Simulation summary

Within LAK on r2SCAN geometries, an O atom (bonded to 1 In and 3 Ga; 2.39 Å from the defect) at an O vacancy (charge 0; the missing O was bonded to 1 In and 2 Ga; nearest metals In at 1.4 Å, Ga at 1.5 Å, Ga at 2.5 Å, In at 3.4 Å and Ga at 3.6 Å) in amorphous In-Ga-O with In:Ga = 1:5 (remark: such values missed their lab check; a learned potential made the glass) is found to have a NQCC C_Q for ¹⁷O of 3.73 MHz.
An O atom (bonded to 1 Ga and 3 Zn; to 1 Ga and 2 Zn without the defect; 3.73 Å from the defect) at interstitial H (charge +1; as a hydroxyl; nearest metals Zn at 2.4 Å, Zn at 2.4 Å, Zn at 2.4 Å, Ga at 2.6 Å and Zn at 2.8 Å) in amorphous Ga-Zn-O with Ga:Zn = 1:2 was studied in LAK on r2SCAN geometries (remark: such values missed their lab check; a learned potential made the glass; includes a lasting rearrangement of the glass), where its NQCC C_Q for ¹⁷O equals -2.22 MHz.